First-principles data

At the r²SCAN+rVV10 level, Ba4 Bi7 In6 (space group Im-3m) shows a real dielectric function ε1(633 nm) of -3.7 and an imaginary part of the relative permittivity at 633 nm of 22.

At the HSE06 level, Ag1 Br5 Co1 Rb1 (space group C2/c) shows a calculated minimum vertical gap between the valence and conduction bands of 0.87 eV.

According to r2SCAN, Al1 N1 Ti3 (space group C2/m) has an average interband contribution to Im(ε) in the 800–2500 nm range of 38.

According to r²SCAN + SOC, Na7Y2(P3O10)(P2O7)2 (space group P2/c) has a spin splitting ΔEVB of 0.00 meV, a valence-band spin-splitting coefficient α of 0.00 eV Å, a SOC-induced conduction-band spin splitting of 0.00 meV and a spin-splitting strength α in the conduction band of 0.00 eV Å.

According to r²SCAN+rVV10, Ag5MnTe6 (space group C2/m) has an average volume per atom of 24 Å³/atom.

According to r2SCAN, Cr1 W2 (space group Cmcm) has a real dielectric function ε1(633 nm) of 3.2 and an imaginary part of the relative permittivity at 633 nm of 28.

At the r2SCAN level, CaAu3Ga4 (space group P4/mmm) shows a Ca-site Vzz of 2.45 ×10²¹ V/m², a ηQ(Ca) of 0.00, an abs(CQ) for Ca of 2.41 MHz, a highest ν_NQR(Ca) of 0.517 MHz, a Ga-site Vzz of -1.18 ×10²¹ V/m² and a ηQ(Ga) of 0.98.

According to r2SCAN, Au2 Pt2 Y5 (space group Cmce) has a lightness (L*) of 80, a CIELAB a* of -2, a b* of 11 and a metric chroma C*ab of 11.

According to r2SCAN, Y2Fe3Ge4 (space group Cmce) has a magnetization M of 0.0 Bohr magnetons per atom.

According to r²SCAN+rVV10, C4H4CuO6 (space group P21212) has a distance between the nearest hydrogen and oxygen atoms of 0.97 Å, a distance between the nearest hydrogen and carbon atoms of 1.09 Å, a distance between the nearest carbon and oxygen atoms of 1.23 Å and a distance between the nearest copper and oxygen atoms of 1.92 Å.

According to r²SCAN+rVV10, K4 S8 U3 Zr1 (space group R-3m) has a calculated band-gap energy of 0.0 eV.

At the r2SCAN level, Ge1 P4 (space group P21/c) shows a closest P–P contact distance of 2.19 Å and a distance between the nearest germanium and phosphorus atoms of 2.66 Å.